[r²SCAN] SrGa2Te4 (strontium gallium telluride) (#66), neutral V_Sr, 28-atom cell, from the pure elements: E_form = 6.01 eV